Relaxed structures from a DFT study of the reaction GaCH3(g) + NH2* → NH(GaH(CH3))* (insertion in a surface bond) at a surface In atom on otherwise H-covered InN(0001)

They can include metastable forms and reference structures, such as a clean host or a free molecule. Learned potentials proposed many of the starting structures, and made any amorphous part.

A slab (B3CF9GaH22In48N49), relaxed in r2SCAN+rVV10 with the first 45 atoms held:
133
Lattice="12.2549 0 0 -6.1275 10.6131 0 0 0 30" pbc="T T F"
F 3.507 1.156 6
F 9.5 2.459 6
F -0.753 3.46 6
F -2.62 4.693 6
F 3.373 5.997 6
F 5.375 6.998 6
F 3.507 8.231 6
F -2.754 9.535 6
F -0.753 10.536 6
B 4.085 0 6.457
B -2.042 3.538 6.457
B 4.085 7.075 6.457
H 10.213 0 6.987
H 1.021 1.769 6.987
H 7.149 1.769 6.987
H 4.085 3.538 6.987
H 1.021 5.307 6.987
H 7.149 5.307 6.987
H -2.043 7.075 6.987
H -5.106 8.844 6.987
H 1.021 8.844 6.987
N 4.085 0 7.997
N 10.213 0 7.997
N 1.021 1.769 7.997
N 7.149 1.769 7.997
N -2.042 3.538 7.997
N 4.085 3.538 7.997
N 1.021 5.307 7.997
N 7.149 5.307 7.997
N -2.043 7.075 7.997
N 4.085 7.075 7.997
N -5.106 8.844 7.997
N 1.021 8.844 7.997
In 2.042 0 8.685
In 8.17 0 8.685
In -1.021 1.769 8.685
In 5.106 1.769 8.685
In 2.042 3.538 8.685
In 8.17 3.538 8.685
In -1.021 5.307 8.685
In 5.106 5.307 8.685
In -4.085 7.075 8.685
In 2.042 7.075 8.685
In -1.021 8.844 8.685
In 5.106 8.844 8.685
N 2.028 -0.001 10.841
N 8.169 0 10.838
N 5.107 1.78 10.848
N 2.042 3.536 10.83
N -4.087 7.08 10.828
N -1.018 8.836 10.847
N 5.114 8.844 10.849
N -1.014 1.771 10.851
N 8.171 3.539 10.854
N -1.021 5.307 10.852
N 5.109 5.304 10.852
N 2.04 7.073 10.853
In 4.076 0 11.52
In 10.222 0 11.53
In 7.145 1.773 11.544
In 1.021 5.301 11.544
In 7.153 5.313 11.542
In -2.05 7.072 11.544
In 1.019 8.84 11.546
In 1.028 1.769 11.554
In -2.039 3.537 11.562
In 4.078 3.543 11.552
In 4.088 7.077 11.553
In -5.102 8.844 11.557
N 4.065 0 13.69
N 1.038 1.771 13.71
N 7.14 1.771 13.714
N 4.064 3.544 13.714
N 1.022 5.293 13.704
N 7.16 5.32 13.699
N -2.063 7.073 13.698
N -5.095 8.838 13.713
N 1.018 8.843 13.716
N 4.101 10.611 13.686
N -2.036 3.536 13.77
N 4.091 7.075 13.753
In 8.194 0.003 14.352
In -0.988 1.735 14.396
In 5.079 1.768 14.37
In 8.142 3.552 14.378
In -1.006 5.347 14.397
In 5.133 5.279 14.394
In 2.022 7.058 14.375
In -1.047 8.842 14.362
In 5.132 8.868 14.403
In -4.096 10.611 14.427
In 2.03 3.536 14.455
In 8.167 7.078 14.457
N 8.206 0.006 16.514
N -1.044 8.824 16.525
N -0.995 1.722 16.585
N 5.078 1.78 16.557
N 2.014 3.55 16.61
N 8.149 3.542 16.603
N -1.008 5.347 16.585
N 5.154 5.286 16.592
N 2.012 7.065 16.596
N 8.171 7.069 16.593
N 5.121 8.883 16.588
N -4.113 10.605 16.584
In -2.013 3.53 16.9
In 4.097 7.077 16.95
In 7.128 1.745 17.116
In 1 8.873 17.087
In -2.065 10.601 17.163
In 4.061 3.553 17.329
In 1.043 1.762 17.414
In 1.012 5.288 17.439
In 7.172 5.338 17.438
In -2.065 7.084 17.383
In -5.09 8.831 17.402
In 4.08 10.612 17.403
H 0.865 9.262 19.035
H 10.032 0.007 19.14
H 6.952 1.234 19.053
H -1.97 7.234 19.127
H -5.087 8.85 19.147
H 1.008 1.719 19.159
H 7.241 5.271 19.176
H 0.939 5.413 19.173
N -1.666 10.471 19.362
H -2.055 9.581 19.677
H 3.926 0.575 19.847
Ga 0.231 10.539 19.882
C 0.621 10.536 21.789
H 1.698 10.558 21.952
H 6.303 0.798 22.264
H 0.212 9.638 22.251

A slab (B3CF9GaH22In48N49), relaxed in r2SCAN+rVV10 with the first 45 atoms held:
133
Lattice="12.2549 0 0 -6.1275 10.6131 0 0 0 30" pbc="T T F"
F 3.507 1.156 6
F 9.5 2.459 6
F -0.753 3.46 6
F -2.62 4.693 6
F 3.373 5.997 6
F 5.375 6.998 6
F 3.507 8.231 6
F -2.754 9.535 6
F -0.753 10.536 6
B 4.085 0 6.457
B -2.042 3.538 6.457
B 4.085 7.075 6.457
H 10.213 0 6.987
H 1.021 1.769 6.987
H 7.149 1.769 6.987
H 4.085 3.538 6.987
H 1.021 5.307 6.987
H 7.149 5.307 6.987
H -2.043 7.075 6.987
H -5.106 8.844 6.987
H 1.021 8.844 6.987
N 4.085 0 7.997
N 10.213 0 7.997
N 1.021 1.769 7.997
N 7.149 1.769 7.997
N -2.042 3.538 7.997
N 4.085 3.538 7.997
N 1.021 5.307 7.997
N 7.149 5.307 7.997
N -2.043 7.075 7.997
N 4.085 7.075 7.997
N -5.106 8.844 7.997
N 1.021 8.844 7.997
In 2.042 0 8.685
In 8.17 0 8.685
In -1.021 1.769 8.685
In 5.106 1.769 8.685
In 2.042 3.538 8.685
In 8.17 3.538 8.685
In -1.021 5.307 8.685
In 5.106 5.307 8.685
In -4.085 7.075 8.685
In 2.042 7.075 8.685
In -1.021 8.844 8.685
In 5.106 8.844 8.685
N 8.166 0 10.829
N 5.115 1.781 10.842
N 2.045 3.541 10.833
N -4.083 7.076 10.831
N 2.037 7.078 10.849
N -1.01 8.835 10.841
N 2.035 0 10.853
N 11.233 1.768 10.855
N 8.168 3.533 10.85
N -1.022 5.309 10.852
N 5.107 5.302 10.852
N 5.104 8.846 10.854
In 4.099 0.001 11.517
In 10.203 0.001 11.541
In 1.021 1.777 11.543
In 1.021 5.309 11.542
In 7.152 5.304 11.536
In -2.04 7.08 11.544
In 7.146 8.837 11.544
In 7.149 1.765 11.555
In 4.086 3.534 11.556
In 10.209 3.542 11.559
In 4.079 7.07 11.553
In 1.024 8.848 11.557
N 4.114 0.002 13.684
N 10.191 0 13.702
N 1.028 1.789 13.711
N 7.147 1.753 13.71
N 4.08 3.53 13.718
N 1.023 5.309 13.699
N 7.158 5.305 13.69
N -2.043 7.088 13.699
N 7.147 8.824 13.713
N 1.026 8.859 13.711
N 10.208 3.543 13.765
N 4.073 7.064 13.753
In 2.066 -0.001 14.304
In 11.239 1.739 14.368
In 5.114 1.769 14.423
In 8.125 3.528 14.397
In 2.046 3.564 14.427
In -1.004 5.347 14.392
In 5.132 5.278 14.393
In -4.071 7.052 14.411
In 2 7.083 14.404
In -1.011 8.844 14.414
In 5.098 8.864 14.365
In 8.162 0.001 14.464
N -4.076 10.602 16.465
N 8.18 0.003 16.602
N 11.234 1.731 16.586
N 5.122 1.778 16.598
N 8.132 3.533 16.582
N 2.026 3.569 16.61
N 5.153 5.277 16.589
N -1.014 5.356 16.578
N -4.07 7.054 16.571
N 1.989 7.078 16.593
N -1.01 8.828 16.564
N 5.085 8.866 16.577
In -2.047 3.555 16.891
In 4.06 7.043 16.936
In 1.048 1.754 17.117
In -5.098 8.832 17.079
In -2.032 10.605 17.154
In 7.155 1.751 17.415
In 4.082 3.532 17.368
In 1.003 5.317 17.436
In 7.173 5.311 17.423
In -2.044 7.101 17.391
In 1.01 8.872 17.401
In 4.045 10.608 17.426
H -4.997 9.244 19.025
H 1.158 1.236 19.052
H -2.105 7.203 19.137
H 0.951 8.863 19.145
H 7.155 1.756 19.161
H 0.883 5.321 19.173
H 7.253 5.378 19.16
H 4.256 10.608 19.158
N -2.464 10.477 19.349
H -2.058 9.601 19.681
H 4.183 0.598 19.827
Ga -4.365 10.53 19.863
C -4.748 10.522 21.772
H -5.824 10.554 21.94
H 1.835 0.777 22.249
H -4.346 9.618 22.229

A slab (B3CF9GaH22In48N49, net moment 1 μB), relaxed in r2SCAN+rVV10 with the first 45 atoms held:
133
Lattice="12.2549 0 0 -6.1275 10.6131 0 0 0 30" pbc="T T F"
F 3.507 1.156 6
F 9.5 2.459 6
F -0.753 3.46 6
F -2.62 4.693 6
F 3.373 5.997 6
F 5.375 6.998 6
F 3.507 8.231 6
F -2.754 9.535 6
F -0.753 10.536 6
B 4.085 0 6.457
B -2.042 3.538 6.457
B 4.085 7.075 6.457
H 10.213 0 6.987
H 1.021 1.769 6.987
H 7.149 1.769 6.987
H 4.085 3.538 6.987
H 1.021 5.307 6.987
H 7.149 5.307 6.987
H -2.043 7.075 6.987
H -5.106 8.844 6.987
H 1.021 8.844 6.987
N 4.085 0 7.997
N 10.213 0 7.997
N 1.021 1.769 7.997
N 7.149 1.769 7.997
N -2.042 3.538 7.997
N 4.085 3.538 7.997
N 1.021 5.307 7.997
N 7.149 5.307 7.997
N -2.043 7.075 7.997
N 4.085 7.075 7.997
N -5.106 8.844 7.997
N 1.021 8.844 7.997
In 2.042 0 8.685
In 8.17 0 8.685
In -1.021 1.769 8.685
In 5.106 1.769 8.685
In 2.042 3.538 8.685
In 8.17 3.538 8.685
In -1.021 5.307 8.685
In 5.106 5.307 8.685
In -4.085 7.075 8.685
In 2.042 7.075 8.685
In -1.021 8.844 8.685
In 5.106 8.844 8.685
N 8.166 0.001 10.83
N 5.116 1.781 10.842
N 2.045 3.541 10.833
N -4.082 7.074 10.832
N -1.011 8.835 10.841
N 2.035 0 10.855
N -1.022 1.77 10.856
N 8.168 3.534 10.852
N -1.021 5.31 10.852
N 5.107 5.304 10.853
N 2.038 7.078 10.852
N 5.104 8.846 10.856
In 4.1 0.001 11.516
In 10.203 0.002 11.539
In 1.02 1.777 11.542
In 4.086 3.534 11.549
In 1.021 5.309 11.542
In 7.151 5.305 11.538
In -2.04 7.08 11.545
In 7.147 8.836 11.543
In 7.15 1.765 11.555
In -2.046 3.543 11.559
In 4.08 7.071 11.554
In 1.023 8.849 11.554
N 4.113 0 13.683
N 10.19 0.001 13.7
N 1.025 1.787 13.712
N 7.149 1.753 13.711
N 4.081 3.528 13.709
N 1.022 5.306 13.701
N 7.155 5.305 13.696
N -2.044 7.084 13.701
N 7.149 8.822 13.713
N 1.024 8.859 13.709
N 10.207 3.545 13.766
N 4.074 7.065 13.758
In -4.062 10.611 14.3
In 11.235 1.741 14.367
In 5.114 1.77 14.415
In 8.126 3.528 14.4
In 2.051 3.56 14.418
In -1.005 5.345 14.397
In 5.128 5.272 14.387
In -4.071 7.051 14.414
In 1.996 7.084 14.4
In -1.013 8.841 14.411
In 5.102 8.869 14.361
In 8.162 0 14.463
N -4.071 10.608 16.462
N 8.181 0.002 16.603
N 11.232 1.737 16.586
N 5.126 1.777 16.58
N 8.129 3.538 16.588
N 2.033 3.564 16.591
N 5.142 5.278 16.578
N -1.006 5.354 16.588
N -4.072 7.054 16.577
N 1.993 7.077 16.589
N -1.006 8.828 16.563
N 5.095 8.874 16.577
In -2.051 3.558 16.905
In 4.066 7.052 16.907
In 1.048 1.759 17.105
In -5.09 8.84 17.085
In -2.026 10.608 17.145
In 7.15 1.751 17.411
In 4.085 3.524 17.398
In 1.018 5.307 17.43
In 7.159 5.313 17.422
In -2.041 7.102 17.392
In 1.013 8.869 17.4
In 4.046 10.611 17.426
H 1.179 1.265 19.041
H -4.979 9.271 19.029
H -2.102 7.208 19.138
H 0.956 8.853 19.144
H 7.125 1.755 19.156
H 0.968 5.282 19.17
H 7.173 5.367 19.162
H 4.25 10.606 19.159
N -2.445 10.513 19.344
H -2.026 9.651 19.693
H 4.193 0.652 19.803
Ga -4.344 10.561 19.861
C -4.733 10.566 21.768
H -5.809 10.588 21.933
H 1.841 0.829 22.24
H -4.323 9.668 22.233

A slab (B3CF9GaH22In48N49), relaxed in r2SCAN+rVV10 with the first 45 atoms held:
133
Lattice="12.2549 0 0 -6.1275 10.6131 0 0 0 30" pbc="T T F"
F 3.507 1.156 6
F 9.5 2.459 6
F -0.753 3.46 6
F -2.62 4.693 6
F 3.373 5.997 6
F 5.375 6.998 6
F 3.507 8.231 6
F -2.754 9.535 6
F -0.753 10.536 6
B 4.085 0 6.457
B -2.042 3.538 6.457
B 4.085 7.075 6.457
H 10.213 0 6.987
H 1.021 1.769 6.987
H 7.149 1.769 6.987
H 4.085 3.538 6.987
H 1.021 5.307 6.987
H 7.149 5.307 6.987
H -2.043 7.075 6.987
H -5.106 8.844 6.987
H 1.021 8.844 6.987
N 4.085 0 7.997
N 10.213 0 7.997
N 1.021 1.769 7.997
N 7.149 1.769 7.997
N -2.042 3.538 7.997
N 4.085 3.538 7.997
N 1.021 5.307 7.997
N 7.149 5.307 7.997
N -2.043 7.075 7.997
N 4.085 7.075 7.997
N -5.106 8.844 7.997
N 1.021 8.844 7.997
In 2.042 0 8.685
In 8.17 0 8.685
In -1.021 1.769 8.685
In 5.106 1.769 8.685
In 2.042 3.538 8.685
In 8.17 3.538 8.685
In -1.021 5.307 8.685
In 5.106 5.307 8.685
In -4.085 7.075 8.685
In 2.042 7.075 8.685
In -1.021 8.844 8.685
In 5.106 8.844 8.685
N 8.17 0 10.828
N 2.042 3.538 10.842
N -4.085 7.076 10.828
N 5.114 1.767 10.853
N 11.23 1.764 10.854
N 8.164 3.537 10.852
N -1.025 5.312 10.854
N 5.114 5.309 10.853
N 2.039 7.081 10.854
N -1.018 8.838 10.851
N 5.109 8.85 10.851
N -4.088 10.607 10.853
In 1.017 1.761 11.536
In 7.157 1.764 11.547
In 4.096 3.538 11.531
In 10.208 3.538 11.55
In 1.016 5.315 11.536
In 7.158 5.311 11.547
In -2.051 7.08 11.547
In 4.087 7.08 11.547
In 7.149 8.834 11.547
In 1.021 8.854 11.547
In -2.04 10.608 11.547
In 4.077 10.609 11.547
N 1.015 1.755 13.711
N 7.166 1.754 13.708
N 4.104 3.537 13.701
N 1.015 5.32 13.712
N 7.166 5.323 13.707
N -2.064 7.083 13.708
N 7.154 8.822 13.708
N 1.026 8.868 13.709
N 4.063 10.607 13.708
N 10.2 3.538 13.758
N 4.089 7.087 13.751
N -2.038 10.601 13.75
In 2.05 3.538 14.311
In 11.224 1.739 14.371
In 5.135 1.772 14.369
In 8.125 3.538 14.402
In -1.032 5.337 14.371
In 5.136 5.302 14.368
In 2.022 7.102 14.372
In -1 8.809 14.402
In 5.127 8.881 14.4
In -4.104 10.587 14.373
In 8.17 0.002 14.471
In -4.085 7.075 14.471
N 2.056 3.538 16.481
N 8.171 0.001 16.616
N 11.229 1.734 16.59
N 5.139 1.771 16.575
N 8.118 3.537 16.593
N -1.028 5.339 16.591
N 5.141 5.3 16.575
N -4.084 7.073 16.616
N 2.014 7.101 16.594
N -0.995 8.798 16.589
N 5.13 8.887 16.586
N -4.112 10.587 16.594
In 10.188 3.536 16.942
In 4.098 7.096 16.95
In -2.029 10.59 16.958
In 1.031 1.78 17.114
In 4.093 3.536 17.143
In 1.029 5.295 17.113
In 7.17 1.749 17.423
In 7.171 5.325 17.423
In -2.07 7.091 17.434
In 7.146 8.809 17.433
In 1.019 8.878 17.436
In 4.058 10.595 17.433
H 1.206 2.25 19.091
H 1.206 4.83 19.089
H 10.275 0.044 19.173
H 7.024 1.824 19.164
H 7.025 5.257 19.165
H -1.987 7.032 19.174
H 1.024 8.79 19.176
H -5.115 8.9 19.174
N 3.737 3.54 19.358
H 4.222 2.739 19.759
H 4.221 4.343 19.756
Ga 1.84 3.54 19.914
C 1.546 3.544 21.841
H 0.481 3.591 22.067
H 1.956 2.636 22.285
H 2.036 4.407 22.294

A slab (B3CF9GaH22In48N49), relaxed in r2SCAN+rVV10 with the first 45 atoms held:
133
Lattice="12.2549 0 0 -6.1275 10.6131 0 0 0 30" pbc="T T F"
F 3.507 1.156 6
F 9.5 2.459 6
F -0.753 3.46 6
F -2.62 4.693 6
F 3.373 5.997 6
F 5.375 6.998 6
F 3.507 8.231 6
F -2.754 9.535 6
F -0.753 10.536 6
B 4.085 0 6.457
B -2.042 3.538 6.457
B 4.085 7.075 6.457
H 10.213 0 6.987
H 1.021 1.769 6.987
H 7.149 1.769 6.987
H 4.085 3.538 6.987
H 1.021 5.307 6.987
H 7.149 5.307 6.987
H -2.043 7.075 6.987
H -5.106 8.844 6.987
H 1.021 8.844 6.987
N 4.085 0 7.997
N 10.213 0 7.997
N 1.021 1.769 7.997
N 7.149 1.769 7.997
N -2.042 3.538 7.997
N 4.085 3.538 7.997
N 1.021 5.307 7.997
N 7.149 5.307 7.997
N -2.043 7.075 7.997
N 4.085 7.075 7.997
N -5.106 8.844 7.997
N 1.021 8.844 7.997
In 2.042 0 8.685
In 8.17 0 8.685
In -1.021 1.769 8.685
In 5.106 1.769 8.685
In 2.042 3.538 8.685
In 8.17 3.538 8.685
In -1.021 5.307 8.685
In 5.106 5.307 8.685
In -4.085 7.075 8.685
In 2.042 7.075 8.685
In -1.021 8.844 8.685
In 5.106 8.844 8.685
N 5.111 1.774 10.847
N 11.232 1.766 10.85
N 2.034 3.537 10.824
N 8.172 3.554 10.846
N 5.11 5.311 10.845
N -4.08 7.077 10.835
N -1.017 8.829 10.834
N -4.103 10.608 10.835
N 2.045 10.595 10.824
N -1.022 5.322 10.851
N 2.042 7.08 10.856
N 5.111 8.838 10.851
In 1.023 1.764 11.549
In 7.171 1.766 11.513
In 4.076 3.549 11.53
In 1.02 5.308 11.546
In -2.052 10.595 11.513
In 4.086 10.604 11.543
In -2.035 3.546 11.554
In 7.145 5.317 11.558
In -2.044 7.087 11.578
In 4.086 7.073 11.575
In -5.104 8.842 11.564
In 1.008 8.842 11.566
N 7.204 1.753 13.65
N 1.029 1.764 13.694
N 4.059 3.542 13.673
N -2.028 3.555 13.743
N 1.025 5.299 13.694
N 7.136 5.322 13.716
N -2.048 7.11 13.734
N -5.093 8.839 13.712
N 0.988 8.852 13.72
N -2.064 10.588 13.662
N 4.083 10.594 13.691
N 4.089 7.06 13.772
In 5.127 1.752 14.238
In 2.043 0.001 14.435
In 11.249 1.734 14.374
In 2.029 3.53 14.434
In 8.146 3.543 14.365
In 5.108 5.248 14.435
In -1 5.362 14.403
In 1.999 7.08 14.398
In 5.135 8.863 14.412
In 2.051 10.595 14.428
In -4.086 7.079 14.473
In -1.041 8.878 14.499
N 5.208 1.771 16.32
N 11.223 1.731 16.539
N 2.015 0.01 16.577
N 2.017 3.523 16.57
N 8.163 3.565 16.551
N -0.991 5.375 16.582
N 1.988 7.081 16.564
N 8.157 7.065 16.601
N 5.122 8.851 16.586
N 2.063 10.586 16.567
N 5.081 5.209 16.661
N -1.06 8.925 16.671
In -2.011 3.559 16.879
In 4.065 7.056 16.917
In 4.069 0.168 17.247
In 7.16 1.752 17.16
In 4.061 3.345 17.246
In 0.997 1.762 17.386
In 1.045 5.29 17.407
In 7.164 5.321 17.425
In -2.068 7.122 17.433
In -5.081 8.845 17.408
In 1.004 8.868 17.425
In 4.07 10.603 17.406
N 3.987 1.766 18.808
H 6.863 1.866 18.975
H 10.214 0.04 19.137
H 0.844 1.814 19.117
H 1.11 5.278 19.141
H 1.153 8.786 19.146
H -5.108 8.869 19.142
H 7.138 5.202 19.155
H -2.039 7.031 19.164
H 3.132 1.776 19.368
Ga 5.469 1.602 20.09
H 5.692 0.097 20.412
H 5.569 4.072 20.755
C 5.589 3.128 21.301
H 6.502 3.099 21.897
H 4.737 3.108 21.985

A slab (B3CF9GaH22In48N49, net moment 1 μB), relaxed in r2SCAN+rVV10 with the first 45 atoms held:
133
Lattice="12.2549 0 0 -6.1275 10.6131 0 0 0 30" pbc="T T F"
F 3.507 1.156 6
F 9.5 2.459 6
F -0.753 3.46 6
F -2.62 4.693 6
F 3.373 5.997 6
F 5.375 6.998 6
F 3.507 8.231 6
F -2.754 9.535 6
F -0.753 10.536 6
B 4.085 0 6.457
B -2.042 3.538 6.457
B 4.085 7.075 6.457
H 10.213 0 6.987
H 1.021 1.769 6.987
H 7.149 1.769 6.987
H 4.085 3.538 6.987
H 1.021 5.307 6.987
H 7.149 5.307 6.987
H -2.043 7.075 6.987
H -5.106 8.844 6.987
H 1.021 8.844 6.987
N 4.085 0 7.997
N 10.213 0 7.997
N 1.021 1.769 7.997
N 7.149 1.769 7.997
N -2.042 3.538 7.997
N 4.085 3.538 7.997
N 1.021 5.307 7.997
N 7.149 5.307 7.997
N -2.043 7.075 7.997
N 4.085 7.075 7.997
N -5.106 8.844 7.997
N 1.021 8.844 7.997
In 2.042 0 8.685
In 8.17 0 8.685
In -1.021 1.769 8.685
In 5.106 1.769 8.685
In 2.042 3.538 8.685
In 8.17 3.538 8.685
In -1.021 5.307 8.685
In 5.106 5.307 8.685
In -4.085 7.075 8.685
In 2.042 7.075 8.685
In -1.021 8.844 8.685
In 5.106 8.844 8.685
N 2.029 0 10.842
N 8.169 0.001 10.839
N 5.107 1.779 10.848
N 2.041 3.537 10.83
N -4.087 7.078 10.829
N -1.019 8.836 10.848
N -1.014 1.772 10.851
N 8.171 3.54 10.855
N -1.02 5.308 10.852
N 5.109 5.305 10.853
N 2.042 7.073 10.855
N 5.114 8.844 10.85
In 4.077 0.001 11.52
In 10.222 0.001 11.527
In 7.145 1.774 11.544
In 4.078 3.543 11.546
In 1.021 5.3 11.544
In 7.152 5.313 11.543
In -2.049 7.072 11.544
In 1.019 8.841 11.544
In 1.028 1.769 11.554
In -2.038 3.537 11.56
In 4.089 7.077 11.556
In -5.1 8.844 11.555
N 4.066 -0.001 13.69
N 10.229 -0.001 13.684
N 1.037 1.771 13.709
N 7.14 1.77 13.715
N 4.063 3.542 13.704
N 1.021 5.291 13.704
N 7.156 5.319 13.702
N -2.064 7.07 13.698
N -5.092 8.837 13.711
N 1.016 8.843 13.714
N -2.035 3.536 13.768
N 4.091 7.075 13.761
In 8.195 0.001 14.35
In -0.989 1.737 14.396
In 5.078 1.77 14.365
In 8.144 3.552 14.376
In -1.006 5.346 14.398
In 5.128 5.271 14.39
In 2.017 7.058 14.371
In -1.048 8.84 14.361
In 5.136 8.873 14.396
In -4.096 10.611 14.424
In 2.034 3.535 14.454
In 8.166 7.077 14.457
N 8.209 0.003 16.512
N 5.084 1.78 16.542
N -1.043 8.824 16.524
N -0.994 1.726 16.585
N 2.017 3.549 16.598
N 8.146 3.544 16.601
N -1.005 5.347 16.588
N 5.142 5.283 16.582
N 2.015 7.065 16.594
N 8.168 7.069 16.594
N 5.129 8.887 16.585
N -4.108 10.61 16.581
In -2.017 3.532 16.907
In 4.104 7.079 16.911
In 7.128 1.742 17.106
In 1.001 8.872 17.088
In -2.06 10.608 17.157
In 10.211 0.001 17.401
In 1.047 1.769 17.41
In 4.059 3.542 17.387
In 1.019 5.281 17.434
In 7.16 5.337 17.431
In -2.066 7.084 17.383
In -5.084 8.836 17.403
H 6.946 1.253 19.041
H 0.855 9.278 19.033
H 10.039 0.004 19.138
H -1.975 7.238 19.127
H -5.076 8.858 19.148
H 1.03 1.726 19.155
H 7.182 5.243 19.169
H 0.978 5.406 19.17
N -1.672 10.502 19.357
H -2.077 9.626 19.689
H 3.932 0.627 19.825
Ga 0.224 10.56 19.877
C 0.626 10.566 21.78
H 1.703 10.574 21.938
H 6.323 0.838 22.251
H 0.206 9.677 22.252

A slab (B3CF9GaH22In48N49), relaxed in r2SCAN+rVV10 with the first 45 atoms held:
133
Lattice="12.2549 0 0 -6.1275 10.6131 0 0 0 30" pbc="T T F"
F 3.507 1.156 6
F 9.5 2.459 6
F -0.753 3.46 6
F -2.62 4.693 6
F 3.373 5.997 6
F 5.375 6.998 6
F 3.507 8.231 6
F -2.754 9.535 6
F -0.753 10.536 6
B 4.085 0 6.457
B -2.042 3.538 6.457
B 4.085 7.075 6.457
H 10.213 0 6.987
H 1.021 1.769 6.987
H 7.149 1.769 6.987
H 4.085 3.538 6.987
H 1.021 5.307 6.987
H 7.149 5.307 6.987
H -2.043 7.075 6.987
H -5.106 8.844 6.987
H 1.021 8.844 6.987
N 4.085 0 7.997
N 10.213 0 7.997
N 1.021 1.769 7.997
N 7.149 1.769 7.997
N -2.042 3.538 7.997
N 4.085 3.538 7.997
N 1.021 5.307 7.997
N 7.149 5.307 7.997
N -2.043 7.075 7.997
N 4.085 7.075 7.997
N -5.106 8.844 7.997
N 1.021 8.844 7.997
In 2.042 0 8.685
In 8.17 0 8.685
In -1.021 1.769 8.685
In 5.106 1.769 8.685
In 2.042 3.538 8.685
In 8.17 3.538 8.685
In -1.021 5.307 8.685
In 5.106 5.307 8.685
In -4.085 7.075 8.685
In 2.042 7.075 8.685
In -1.021 8.844 8.685
In 5.106 8.844 8.685
N 2.032 -0.001 10.847
N 8.171 0.001 10.829
N 2.048 3.539 10.838
N 8.171 3.529 10.85
N -4.084 7.079 10.837
N 2.037 7.078 10.848
N -1.012 8.837 10.848
N 5.111 1.784 10.853
N 11.231 1.766 10.852
N -1.021 5.305 10.855
N 5.1 5.298 10.857
N 5.104 8.851 10.853
In 4.086 0.001 11.514
In 1.017 1.772 11.536
In 7.153 1.762 11.55
In 1.024 5.31 11.538
In 7.15 5.298 11.52
In -2.038 7.076 11.543
In 4.08 7.078 11.545
In 1.03 8.849 11.549
In 7.143 8.846 11.548
In 10.205 0.002 11.55
In 4.082 3.535 11.575
In 10.211 3.534 11.562
N 4.088 0.002 13.691
N 10.198 0.004 13.712
N 1.018 1.776 13.695
N 7.16 1.751 13.712
N 1.027 5.314 13.702
N 7.155 5.293 13.678
N -2.037 7.08 13.716
N 4.075 7.083 13.746
N 7.143 8.846 13.721
N 1.041 8.86 13.707
N 4.075 3.534 13.769
N 10.21 3.531 13.773
In 2.047 0.017 14.364
In 5.131 1.746 14.383
In 11.252 1.731 14.406
In 2.002 3.542 14.408
In 8.131 3.528 14.402
In -0.999 5.322 14.377
In 5.135 5.316 14.365
In 2.012 7.083 14.416
In 8.161 7.057 14.351
In -0.998 8.857 14.363
In 5.098 8.871 14.392
In 8.176 -0.001 14.466
N 2.031 0.019 16.534
N 8.157 7.038 16.517
N -0.992 8.85 16.53
N 8.176 0.005 16.609
N -0.995 1.731 16.601
N 5.13 1.75 16.593
N 1.991 3.544 16.593
N 8.127 3.533 16.596
N -0.994 5.324 16.605
N 5.158 5.309 16.596
N 1.998 7.082 16.606
N 5.102 8.879 16.613
In 10.207 3.521 16.933
In 4.066 3.533 16.978
In 4.065 7.079 17.041
In -2.051 7.104 17.098
In -5.083 8.835 17.102
In -2.053 10.594 17.16
In 10.183 0.015 17.442
In 7.165 1.747 17.423
In 1.027 1.757 17.398
In 1.034 5.314 17.444
In 7.182 5.309 17.418
In 1.021 8.873 17.396
H -2.351 7.453 19.048
H -4.594 8.746 19.049
H 1.176 1.654 19.144
H 0.829 8.884 19.14
H 10.259 0.012 19.184
H 7.073 1.772 19.169
H 0.973 5.3 19.186
H 7.239 5.443 19.16
N -2.229 10.272 19.366
H 3.411 0.455 19.774
H -1.293 10.275 19.767
Ga -3.17 8.622 19.889
C -3.354 8.298 21.799
H -3.827 7.333 21.975
H -2.373 8.3 22.274
H -3.968 9.077 22.253
